DFT results

According to LDA, a (100)-oriented K₂CaBr₄ surface [C2/m] (18.3 Å thick) has a conduction band minimum below the vacuum level of 2.0 eV. According to HSE06, a two-dimensional crystal of GeP has a conduction band minimum below the vacuum level of 4.1 eV. According to HSE06+D3, a two-dimensional crystal of MoSSe [R3m] (layer count 2) (remark: doubtful) has a conduction band minimum below the vacuum level of 3.5 eV. At the HISS level, the (001) surface of Ti2GeO6 [P42/mnm] (17.6 Å film) shows a conduction band minimum below the vacuum level of 3.7 eV. According to r²SCAN, a (110)-oriented Y₂AuP₂O surface [C2/m] (3.8 Å thick) has a conduction band minimum below the vacuum level of 4.4 eV. At the HSE06 level, the (110) surface of Mg2V2O7 [C2/m] (15.1 Å film) shows a conduction band minimum below the vacuum level of 4.1 eV. According to r²SCAN+D3(BJ), a two-dimensional crystal of HfZrSe₂Te₂ [Pm] (layer count 4) (remark: doubtful) has a conduction band minimum below the vacuum level of 5.0 eV. At the GAM level, a (010)-oriented Pb₂Cd₂S₃Te surface [Cm] (6.1 Å thick) shows a conduction band minimum below the vacuum level of 3.1 eV. According to PBEsol, the (11-20) surface of Li2SrSe2 [P-3m1] (10.7 Å film) has a conduction band minimum below the vacuum level of 2.2 eV. According to HSE06, the (110) surface of Cd2SSe [I-42d] (6.3 Å film) has a conduction band minimum below the vacuum level of 3.8 eV. According to HSE06, a (110)-oriented K₂LiGaAs₂ surface [Cmce] (4.8 Å thick) has a conduction band minimum below the vacuum level of 1.8 eV. At the PBEsol level, a (100)-oriented In₄GaP₅ surface [I4̄] (18.3 Å thick) shows a conduction band minimum below the vacuum level of 3.8 eV.